r²SCAN predicts that rhombohedral Al5N3PAs (R3m) (pressure: 10 GPa) (remark: doubtful: the cell's symmetry or starting geometry may have kept it from a lower structure) has a lattice parameter along the a axis of 3.059 Å, a c of 47.44 Å, a ρ of 3.666 g cm⁻³, a mean NN distance of 2.015 Å, a shortest bond length from P to its first coordination sphere of 2.238 Å and a distance from phosphorus to the furthest atom in its first coordination sphere of 2.448 Å.
MACE-MPA-0 (machine-learned potential) predicts that Hf4C3S (Cmmm) has a V/N of 14 Å^3/atom.